When thermal ALD of Al3Ta on Al-terminated Al3Ta(110) using Ta(CH3O)5, AlCl3 and H2 in sequence (doses: 10 Pa for 2 s then 100 Pa for 10 s then 100 Pa for 10 s, with 5 s purges) is calculated with a mean-field microkinetic model on optB88-vdW//rev-vdW-DF2 (worse than guessing on published processes) (remark: this model missed its lab check; the model has no sink for the precursor's carbon, so any that stays limits growth; saturation is unsure, as dense layers rebuild the surface; no growth of Al3Ta, with solid TaC favoured; that may be false, as this functional puts deposition too far uphill; not yet steady), the net Al atom uptake per ALD cycle at 100 °C is 0.00 atoms/nm², the net Ta atom uptake per ALD cycle at 100 °C is 0.016 atoms/nm², the net Al atom uptake per ALD cycle at 200 °C is 0.00 atoms/nm² and the net Ta atom uptake per ALD cycle at 200 °C is 0.015 atoms/nm². We ran DFT (r2SCAN) on monoclinic ZrO2, space group P21/c, with In on 6.25% and Nb on 6.25% of cation sites (σ = 0, single SQS configuration, Zr28In2Nb2O64) and found that its mean static k value at fixed strain is 21.0, its minimum principal static dielectric constant (clamped, constant strain) is 16.9, its intermediate principal static κ at fixed strain is 22.2 and its largest eigenvalue of the static dielectric tensor at fixed strain is 23.8. When tetrakis(tert-butoxo)hafnium adsorbed on a full inhibitor layer of acetic acid (bound by AcOH → C2H3O2* + ½ H2; 7.6 per nm²) on Ru(0001) (clean surface) (1.57 nm² supercell) is calculated with optB88-vdW//r²SCAN+rVV10 (remark: not checked against measurements), the molecular adsorption energy (negative if bound) is -1.01 eV. We ran transition-state theory on r²SCAN+rVV10 on the reaction Ru(PhEt)(Et-chd) → Ru(PhEt)* + Et-chd (Ru(PhEt)(Et-chd) = (1-ethyl-1,4-cyclohexadiene)(ethylbenzene)ruthenium) at a full inhibitor layer of butanal (bound by butanal → C4H8O*; 0.9 per nm²) on amorphous Si3N4 with 4.3 NH2 and 4.3 NH per 100 Å² of surface (surface cell area 1.16 nm², p = 10 Pa) (remark: not checked against measurements; from a constrained structure, not a true saddle; its edge-sharing tetrahedra may be unusually reactive; one patch of a glass that a learned potential made; the slab has a lower form; with estimated vibrations) and found that its Arrhenius activation energy Ea with the adsorbed state as initial state, T = 250 °C is 1.75 eV, its log10 of the frequency factor for reaction of the adsorbed molecule in s⁻¹ at 250 °C is 16.0, its log10 k_fwd (k_fwd in s⁻¹, adsorbed reactant) at 250 °C is -0.9 and its log10 of the reactive sticking probability at 250 °C is -17.5. When WF6 adsorbed on Cu2O(100) with 5.6 bridging OH per 100 Å² (model for the native oxide on copper) (1.43 nm² supercell) is calculated with r²SCAN+rVV10, the d(W_ads–O_surf), shortest is 2.22 Å, the d(F_ads–H_surf), shortest is 2.04 Å, the relative lengthening of the molecule's most elongated W-F bond upon adsorption is 3 % and the net Bader charge on the adsorbed molecule is -0.35 e. When the reaction O-H* + Hf(MeCp)2Me2 → O-Hf(MeCp)Me2* + MeCpH (Hf(MeCp)2Me2 = dimethylbis(methylcyclopentadienyl)hafnium) at a full inhibitor layer of aniline (bound by aniline + OH* → C6H6N* + H2O; 4.2 per nm²) on amorphous HfO2 with 6.7 OH per 100 Å² of surface (1.19 nm² supercell) is calculated with HSE06-D3(BJ)//r²SCAN+rVV10 (remark: not checked against measurements; crowded by its periodic images; from a constrained structure, not a true saddle; one patch of a glass that a learned potential made), the Ea from the adsorbed state is 6.77 eV. We ran optB88-vdW//r²SCAN+rVV10 on the reaction C4H10N* → C4H9N + H* at a full inhibitor layer of butylamine (bound by BuNH2 → C4H10N* + ½ H2; 5.9 per nm²) on Mo(110) (clean surface) (1.54 nm² supercell) (remark: r2SCAN+rVV10 missed its lab check on layers' densities and losses) and found that its reaction energy to the adsorbed products is -0.06 eV, its ΔE_rxn (separated products) is 1.99 eV and its energy cost of desorbing the volatile by-product is 2.05 eV. We ran PBEsol + Boltzmann transport with a constant mean free path on face-centered cubic La (relaxed using the r2SCAN functional) (remark: the same calculation in r2SCAN missed its lab check; the structure isn't fully relaxed; the lattice has imaginary phonons at 295 K in one or more functionals) and found that its ordinary Hall effect (OHE) coefficient at 295 K (weak field, negative for electrons) is -0.194 ×10⁻¹⁰ m³/C. When interstitial fluorine in low-density amorphous InGaZnO4 (5.53 g/cm³) (charge state -1, F⁻ ion bound to Zn (1.96 Å), Zn (2.09 Å) and Zn (2.18 Å)) is calculated with DFT (r2SCAN) (remark: a learned potential made the glass), the wavenumber of the highest harmonic normal mode of the defect in a frozen host is 391 cm^-1 and the Bader effective charge of that F is -0.80 e. We ran HSE06 on r²SCAN geometries on an O atom (neighbours Ga at 1.94 Å (which has 3 O), Ga at 2.08 Å (5 O), In at 2.24 Å (6 O), In at 2.26 Å (6 O); 2.79 Å from the defect) at an O vacancy holding two H (charge +1; as H2; the missing O was bonded to 1 In and 2 Ga; nearest metals Ga at 1.8 Å, In at 2.1 Å, Ga at 3.0 Å, Ga at 3.0 Å and Ga at 3.2 Å) in a-In-Ga-O (cation ratio In:Ga = 1:1) (remark: a learned potential made the glass; it may ionize in a larger cell; this form is never the stable one in HSE06) and found that its integrated s spin density within the atom's PAW sphere is 0.005 electrons and its np↑ − np↓ within the atomic PAW sphere is 0.033 electrons. We ran rev-vdW-DF2//r²SCAN+rVV10 on the reaction Br* + H* → HBr(g) (recombinative desorption) at two neighbouring rebonded atoms at a step's foot (Si-Br and Ge-H) on otherwise Cl-covered Si(001)-(2×1) with SB steps (rebonded) (4.73 nm² surface cell) (remark: r2SCAN+rVV10 missed its lab check on barriers; the saddle may be that of another motion) and found that its activation energy is 2.03 eV, its reverse reaction barrier relative to the adsorbed product state is 0.09 eV and its overall reaction barrier, maximum energy rise from any state to a subsequent state, including product desorption is 2.75 eV. We ran TASK on r²SCAN+rVV10 geometries on a polar tetragonal (P4mm) PbTiO3(001) slab between the (001) faces of two short-circuited palladium electrodes (17 cation planes thick, ending in TiO2, fcc Pd strained to fit the film, abrupt single-domain model) (remark: the same calculation in r2SCAN+rVV10 missed its lab check; carriers spilled into the film in r2SCAN+rVV10, so barriers and fields reflect a pinned band edge, not the interface; includes any change in the interface's bonding) and found that its ΔΦB for electrons (P away from electrode − P toward electrode) is 1.26 eV. We ran PBEsol on rescaled r²SCAN geometries on a pair of substitutional Si and P atoms on the Cu sublattice of Cu (space group Fm-3m, cubic) (108-atom host supercell) (remark: the same calculation in r2SCAN missed its lab check on indium's pairs in Cu and Ag) and found that its binding energy (most stable structure identified, positive for attraction and negative for repulsion) is -0.019 eV. We ran B2GP-PLYP-D3(BJ)//ωB97X-D3(BJ) on the gas-phase dissociation SrBr → Sr + Br (remark: not checked against measurements) and found that its dissociation energy at 0 K is 3.73 eV. When the gas-phase reaction IrCp(CO)(PH3) → IrCp(PH3) + CO is calculated with CCSD(T)//PBE0-D3(BJ) (remark: not checked against measurements; a species has a lower, rearranged form), the BDE_298 is 291.8 kJ/mol. When a surface Si atom (bonded to 4 Ni and Si, and to C and Co of the adsorbate; 0.1 Å above the adsorbate-free surface's top heavy atom) beside intact adsorbed CoCp(CO)2 on pristine (010) facet of Pnma NiSi (smallest lattice constant b) (0.89 nm⁻² coverage) is calculated with r²SCAN+rVV10 (remark: the thin slab distorts; the surface is metastable, as it has a lower form; partly dissociated, with a bond stretched by over 18%; a bond of the surface opens), the smallest bond length d(Si–Ni) is 2.32 Å, the largest bond length d(Si–Ni) is 2.37 Å, the Si-Si bond distance is 2.52 Å, the Si–C bond length to the adsorbate is 1.98 Å and the Si–Co bond length to the adsorbate is 2.44 Å.